Simulation summary

DFT-r2SCAN run on CrWF₆ (#148) (remark: doubtful) finished: volume = 12.8 Å3/atom
HSE06+D3 run on C10F8 (P21/c), at 1 GPa finished: computed electronic band gap = 4.03 eV
DFT-PBEsol run on MnZn (#123) finished: formation energy = 0.10 eV atom⁻¹
DFT-PBEsol run on Fe2S3N (C2/m), C2/m order with 50% unlike pairs finished: density of states within about 0.4 eV of the Fermi energy = 0.388 states/eV per atom, energy difference ΔE with respect to the Pm ordered configuration = -30.52 meV per atom
rVV10 run on CSe₂ (#60) (remark: doubtful) finished: hole conductivity effective mass (directional harmonic mean) = 0.663 m0
DFT-r2SCAN run on Yb₂O₂Te (#164), pressurized to 3 GPa finished: bulk modulus B0 = 128 GPa
DFT (LDA) run on NiFe (#221) (remark: doubtful: it includes the strain energy of another functional's geometry) finished: formation energy = 0.19 eV atom⁻¹
MS2 run on NaCaSbCl₆ (#149) (remark: doubtful) finished: hole conductivity effective mass (directional harmonic mean) = 1.927 m0
r²SCAN+rVV10 run on 1T-HfS2 (P-3m1) finished: volume = 22.2 Å3/atom
DFT-PBEsol run on Ba₂HfOS₃ (#71) (remark: without LO-TO splitting) finished: highest phonon wavenumber at q = 0 (without LO–TO splitting) = 396 1/cm
DFT-PBEsol run on CuGe₄Se₃Te₂ (#107) finished: volume = 22.1 Å3/atom
DFT-PBEsol run on NaBaLaBr₆ (#143), (0001) in-plane biaxial strain of +0.5% finished: total energy per atom referenced to zero strain = 0.159 meV per atom, mean in-plane stress σ∥ (positive = tensile) = 0.190 GPa